Simulation summary

The (111) surface of FeSi2Y [P21/m] was studied in r2SCAN, where its E_vac − EF equals 4.11 eV.
The (211) surface of PaScTc2 [Fm-3m] was studied in r2SCAN+rVV10, where its E_vac − EF equals 3.38 eV.